Calculated properties

r2SCAN gives SrNb₂O₄ (space group Pbcm, no. 57) a 11 component of the elastic stiffness tensor in Voigt notation of 352 GPa, a 12 component of the elastic stiffness tensor in Voigt notation of 59.8 GPa, a 13 component of the elastic stiffness tensor in Voigt notation of 115 GPa, a 22 component of the elastic stiffness tensor in Voigt notation of 302 GPa, a 23 component of the elastic stiffness tensor in Voigt notation of 53.9 GPa and a 33 component of the elastic stiffness tensor in Voigt notation of 346 GPa.
r2SCAN gives Fe2Rh2Pt5 (space group Fmmm) a 11 component of the elastic stiffness tensor in Voigt notation of 330 GPa, a 12 component of the elastic stiffness tensor in Voigt notation of 198 GPa, a 13 component of the elastic stiffness tensor in Voigt notation of 199 GPa, a 22 component of the elastic stiffness tensor in Voigt notation of 341 GPa, a 23 component of the elastic stiffness tensor in Voigt notation of 200 GPa and a 33 component of the elastic stiffness tensor in Voigt notation of 325 GPa.
r2SCAN predicts that LaRhN₃ (space group Cmmm, no. 65) has a 11 component of the elastic stiffness tensor in Voigt notation of 227 GPa, a 12 component of the elastic stiffness tensor in Voigt notation of 83.6 GPa, a 13 component of the elastic stiffness tensor in Voigt notation of 66.2 GPa, a 22 component of the elastic stiffness tensor in Voigt notation of 276 GPa, a 23 component of the elastic stiffness tensor in Voigt notation of 51.2 GPa and a 33 component of the elastic stiffness tensor in Voigt notation of 161 GPa.
r2SCAN predicts that WAs₂ (space group C2/m, no. 12) has a 11 component of the elastic stiffness tensor in Voigt notation of 333 GPa, a 12 component of the elastic stiffness tensor in Voigt notation of 72.4 GPa, a 13 component of the elastic stiffness tensor in Voigt notation of 94.0 GPa, a 22 component of the elastic stiffness tensor in Voigt notation of 243 GPa, a 23 component of the elastic stiffness tensor in Voigt notation of 111 GPa and a 33 component of the elastic stiffness tensor in Voigt notation of 321 GPa.